{"formula": "Sr3AlN3", "sg": "P21/c", "case": "(001) surface, ending in Sr over N, from the bulk band edges", "xc": "r2SCAN meta-GGA", "electron affinity [eV]": -0.05}
{"formula": "KSn(C2O4)F", "sg": "P21/c", "case": "(100) surface, ending in Sn over O", "xc": "r2SCAN+rVV10", "surface energy [J/m2]": 0.17}